First-principles data

Within r2SCAN on HSE06 geometries, the (V_{O} + V_{Hf}) complex in monoclinic hafnium oxide (#14) (charge -1, spin 1/2, on the O site with 3 Hf at a mean 2.08 Å, about C1 symmetry, nucleus: Hf with 7 O at 2.05 to 2.23 Å, 2.19 Å from the atom with the most spin) (remark: this charge is never the stable one; the isotropic part lacks core polarization) is found to have a ¹⁷⁷Hf isotropic hyperfine parameter a_iso of -19.7 MHz and a ¹⁷⁷Hf dipolar HFC A_dip (A∥ = A_iso + 2A_dip) of -0.18 MHz.